Simulation summary

## amorphous InGaZnO4, O atom (bonded to 1 In and 2 Ga; 2.91 Å from the defect) at an O vacancy (charge 0; the missing O was bonded to 2 In and 1 Ga; nearest metals Ga at 1.7 Å, In at 1.9 Å, In at 2.7 Å, In at 3.5 Å and In at 3.6 Å)
r2SCAN results
remark: not checked against measurements; a learned potential made the glass; with the core hole its sign may differ
initial-state O 1s binding-energy shift (relative to its element's mean in the defect-free film): 0.09 eV
initial-state O 1s binding-energy shift (relative to the same atom without the defect): -0.15 eV